Computed values

C5RuSe5 in C2/c by r2SCAN+rVV10 -> average Ru-site bond length (5 nearest neighbors) 1.922 Å